Computed values

Crystal  Space group  System  Theory  Remark  Result
the gas-phase reaction SnI3 → SnI2 + I  -  -  a collision-limit estimate on CCSD(T)//PBE0-D3(BJ)  not checked against measurements  log10 of an upper bound on the high-pressure rate constant in s⁻¹ (200 °C) 6.2; log10 of an upper bound on the high-pressure rate constant in s⁻¹ (300 °C) 8.0; log10 of an upper bound on the high-pressure rate constant in s⁻¹ (400 °C) 9.3
reaction Sc(Cp)* → Sc(cyclo[CCHCHCHCH])* + H* on Al/Sc-terminated Al3Sc(111)  -  -  RPBE//rev-vdW-DF2  -  activation barrier from the adsorbed reactant 1.38 eV
gas-phase dissociative electron attachment e⁻ + CaMe → Ca + CH3⁻  -  -  ωB97M-V//ωB97X-D3(BJ)  not checked against measurements  thermochemical threshold energy at 0 K 1.34 eV
bare Ru(0001)  -  reaction Hf(MeCp)2Me(OMe) → C14H19HfO* + H* (by C-H scission; Hf(MeCp)2Me(OMe) = methoxo(methyl)bis(methylcyclopentadienyl)hafnium) at a full inhibitor layer of trimethoxy(propyl)silane (bound by Si(nPr)(OMe)3 → SiC6H15O3* + ½ H2; 1.9 per nm²), 1.57 nm² cell  optB88-vdW//r²SCAN+rVV10  not checked against measurements; a product has no bond to the surface, and might desorb  reaction energy (from the separated reactants to the adsorbed products) 0.39 eV
gas-phase dissociative electron attachment e⁻ + HfMe(OMe) → Hf(OMe) + CH3⁻  -  -  CCSD(T)//ωB97X-D3(BJ)  not checked against measurements  thermochemical threshold energy at 0 K 2.87 eV
the aqueous equilibrium [Cu(H2O)4]⁺ + C2H3N3 ⇌ [Cu(C2H3N3)(H2O)2]⁺ + 2 H2O  -  ligand, in any protonation state: 1,2,3-triazole  ωB97M-V/C-PCM//B3LYP-D4 with no outer waters  the same calculation in ωB97M-V/SMD missed its lab check  log10 of the binding constant at 25 °C 4.3
(111) SrF2  -  reaction Sr* + F* + H(Me2amd)(g) → Sr(Me2amd)* + HF(g) (Me2amd = N,N'-dimethylacetamidinate) at a top Sr atom (originally bonded to 7 F), 1.29 nm² cell  r²SCAN+rVV10  not checked against measurements  reaction energy of the ligand's uptake 1.40 eV
underdense amorphous InGaZnO4 of density 5.53 g/cm³  -  Ga atom (bonded to 4 O at 1.77 to 1.92 Å), defect-free, quenched sample 2  HSE06 on r²SCAN geometries  such values missed their lab check; a learned potential made the glass  quadrupole coupling C_Q of ⁷¹Ga 22.2 MHz
bare (0001) surface of α-Al2O3  -  ordered monolayer of the sulfonic acid C12H26O3S (R-SO3H → RSO3* + H*, R = dodecyl, H* on a surface anion), 3.41 molecules per nm², 2 per cell  rev-vdW-DF2  this kind of calculation missed its lab check; such changes were mostly too negative  change in work function on coating (the step in the vacuum level, with no band bending) -0.14 eV
the reaction SiH2I2* → SiH2I* + I* on Si-terminated PtSi(011) (axes b < a < c) precovered with 6.3 Cl per nm²  -  1.58 nm² cell  r²SCAN+rVV10//rev-vdW-DF2  not checked against measurements; the surface itself rearranges  reaction energy (each species adsorbed separately) 0.35 eV
H loss from adsorbed SiH4 to give SiH3* and H* on Co/Si-terminated CoSi(100) with 20.5 atoms/nm² of predeposited Co  -  1.17 nm² cell  harmonic transition-state theory on r²SCAN+rVV10//rev-vdW-DF2  the same calculation in rev-vdW-DF2 missed its lab check on clean surfaces' barriers; the energy of spin polarization is rev-vdW-DF2's; an adsorbed state may be short-lived; the barrier may be too low, as DFT didn't follow the whole path; the slab's lower magnetic state isn't used  log10 of the backward rate constant in s⁻¹ (300 °C, per site at unit coverages) 1.5
zinc-blende AlAs  F-43m  vacant As site (VAs), charge +3  r²SCAN  such values missed their lab check, which had only other elements  initial-state Al 2p binding-energy shift from the perfect crystal (mean over 4 atoms 3.1 Å from the defect's centre) 1.45 eV